{"compound": "a-InGaZnO4 (cooling rate 270 K/ps)", "system": "O vacancy (charge +1; the missing O was bonded to 2 In, 1 Ga and 1 Zn; nearest metals In at 1.9 Å, Zn at 2.3 Å, In at 2.8 Å, Ga at 3.3 Å and Ga at 3.4 Å)", "method": "HSE06 on r2SCAN geometries", "remark": "not checked against measurements; a learned potential made the glass; it may ionize in a larger cell; this form is never the stable one in HSE06", "standard deviation of the whole ESR pattern from In, Ga and H hyperfine splittings [mT]": 498.1, "standard deviation of the whole ESR pattern from In, Ga and H hyperfine splittings (without the nucleus that adds most) [mT]": 23.0, "participation ratio of the spin (as a share of a cell of about 170 atoms)": 0.029}